r²SCAN+SOC predicts that CsF2 [#139] has a density of states within about 0.2 eV of the Fermi level of 0.569 states/eV per atom and a mean Fermi velocity of 4.097 10⁵ m/s.
HISS predicts that Na2Li2NpO5 [Cm] (remark: doubtful) has an electron effective mass of 8.81 m_e.
HSE12s predicts that the (100) surface of YMn2PN [Cmcm] (7.1 Å film) (remark: doubtful: this k-mesh is coarse for a metal) has a work function of 3.3 eV.
optPBE-vdW predicts that Re3Fe3AlGa [#69] has a magnetic moment of 0.7 μB/atom.
TASK gives the neutral Sn_i defect in TiSnPt2S8 [#156] (36-atom cell) (remark: doubtful: the moment doesn't fit the electron count, so bands are partly filled on this k-mesh) a computed gap between filled and empty levels of 0.000 eV.
rev-vdW-DF2 predicts that the Si_N defect in Sc3NO3 [#11] (1 in 4) has a net spin moment of the cell of 0.912 μB and a largest spin moment on one atom of 0.182 μB.
r2SCAN gives TlCr3Se5 [#2] a density of states within about 0.4 eV of the Fermi level of 0.096 states/eV per atom, a spin polarisation near the Fermi level of 96.03 % and a largest spin moment on one atom of 3.129 μB.
PET-OMat-S (machine-learned potential) predicts that the neutral V_N defect (site 1 of 4) in Al3N2P [#8] (36-atom cell, from the pure elements) has a formation energy of 3.6 eV.
vdW-DF2 predicts that the (10-10) surface of Zr6SiSb2 [P-62m] (19.5 Å film) (remark: doubtful: it includes the strain energy of another functional's geometry) has a surface energy of 1.2 J/m2.
r2SCAN gives the Bi_Be defect in zinc-blende BeS (1 in 16) a lattice constant a of 4.976 Å, a mean distance from the doped site to its 4 nearest neighbours of 2.651 Å and a change in volume per atom of 6.485 %.
r²SCAN+SOC gives the (110) surface of Ta4Ru5Zn [P4/mmm] (8.9 Å film) a work function of 4.7 eV.
r2SCAN predicts that Sb substituting for Te in Sn3Te2S2 [P-1] (1 in 10) has a lattice constant a of 4.099 Å, a lattice constant b of 6.927 Å, a lattice constant c of 7.880 Å, a mean distance from the doped site to its 5 nearest neighbours of 3.074 Å and a change in volume per atom of -0.515 %.